DFT (r2SCAN) run on rhodium telluride RhTe₂ (Pa3̄) finished: partial DOS of Rh 4d states at EF per eV and Rh atom = 0.84, partial DOS of Te 5s states at EF per eV and Te atom = 0.075, partial DOS of Te 5p states at EF per eV and Te atom = 0.45
DFT (r2SCAN) run on intermetallic Cu₆Sn₅ (C2/c) finished: partial DOS of Cu 3d states at EF per eV and Cu atom = 0.093, partial DOS of Sn 5s states at EF per eV and Sn atom = 0.10, partial DOS of Sn 5p states at EF per eV and Sn atom = 0.37
DFT (r2SCAN) run on Zr3Ti2Ga3 (P63/mcm) finished: partial DOS of Zr 4d states at EF per eV and Zr atom = 0.78, partial DOS of Ti 3d states at EF per eV and Ti atom = 0.90, partial DOS of Ga 4s states at EF per eV and Ga atom = 0.005, partial DOS of Ga 4p states at EF per eV and Ga atom = 0.20
DFT (r2SCAN) run on TiVCP (P6̄m2) finished: partial DOS of Ti 3d states at EF per eV and Ti atom = 0.34, partial DOS of V 3d states at EF per eV and V atom = 0.84, partial DOS of C 2p states at EF per eV and C atom = 0.036, partial DOS of P 3p states at EF per eV and P atom = 0.055
DFT (r2SCAN) run on zirconium zinc germanide ZrZn₂Ge₂ (Cmcm) finished: partial DOS of Zr 4d states at EF per eV and Zr atom = 0.46, partial DOS of Zn 3d states at EF per eV and Zn atom = 0.011, partial DOS of Ge 4s states at EF per eV and Ge atom = 0.051, partial DOS of Ge 4p states at EF per eV and Ge atom = 0.23
DFT (r2SCAN) run on intermetallic Sc₇Sn (Fm3̄m) finished: partial DOS of Sc 3d states at EF per eV and Sc atom = 0.73, partial DOS of Sn 5s states at EF per eV and Sn atom = 0.002, partial DOS of Sn 5p states at EF per eV and Sn atom = 0.11
DFT (r2SCAN) run on Ba₂Au₆GeSb (C2/m) finished: partial DOS of Ba 5d states at EF per eV and Ba atom = 0.46, partial DOS of Au 5d states at EF per eV and Au atom = 0.081, partial DOS of Ge 4s states at EF per eV and Ge atom = 0.090, partial DOS of Ge 4p states at EF per eV and Ge atom = 0.37, partial DOS of Sb 5s states at EF per eV and Sb atom = 0.041, partial DOS of Sb 5p states at EF per eV and Sb atom = 0.49
DFT (r2SCAN) run on intermetallic SrPdPt₂Ga₄ (R3̄m) finished: partial DOS of Sr 4d states at EF per eV and Sr atom = 0.25, partial DOS of Pd 4d states at EF per eV and Pd atom = 0.20, partial DOS of Pt 5d states at EF per eV and Pt atom = 0.23, partial DOS of Ga 4s states at EF per eV and Ga atom = 0.056, partial DOS of Ga 4p states at EF per eV and Ga atom = 0.24
DFT (r2SCAN) run on barium gold aluminum silicide Ba₂AuAl₄Si₃ (P4̄m2) finished: partial DOS of Ba 5d states at EF per eV and Ba atom = 0.32, partial DOS of Au 5d states at EF per eV and Au atom = 0.060, partial DOS of Al 3p states at EF per eV and Al atom = 0.23, partial DOS of Si 3p states at EF per eV and Si atom = 0.13
DFT (r2SCAN) run on intermetallic La₂AgAl (P4/mmm) finished: partial DOS of La 5d states at EF per eV and La atom = 1.07, partial DOS of La 4f states at EF per eV and La atom = 0.096, partial DOS of Ag 4d states at EF per eV and Ag atom = 0.074, partial DOS of Al 3p states at EF per eV and Al atom = 0.46
DFT (r2SCAN) run on Pd3PtSb2 (Cmc21) finished: partial DOS of Pd 4d states at EF per eV and Pd atom = 0.15, partial DOS of Pt 5d states at EF per eV and Pt atom = 0.14, partial DOS of Sb 5s states at EF per eV and Sb atom = 0.047, partial DOS of Sb 5p states at EF per eV and Sb atom = 0.27
DFT (r2SCAN) run on yttrium nickel indium germanide Y₄Ni₂InGe₄ (C2/m) finished: partial DOS of Y 4d states at EF per eV and Y atom = 0.37, partial DOS of Ni 3d states at EF per eV and Ni atom = 0.39, partial DOS of In 5s states at EF per eV and In atom = 0.013, partial DOS of In 5p states at EF per eV and In atom = 0.17, partial DOS of Ge 4s states at EF per eV and Ge atom = 0.013, partial DOS of Ge 4p states at EF per eV and Ge atom = 0.17